First-principles data

gaseous Sb(OH)(OiPr)2⁺, doublet, cation of: hydroxodiisopropoxoantimony | ωB97X-D3(BJ) | shortest distance from the central antimony atom to a ligand oxygen atom: 1.884 angstrom | longest center-to-ligand Sb–O distance: 2.199 angstrom | min ∠O-Sb-O: 87 ° | largest oxygen–antimony–oxygen bond angle: 96 °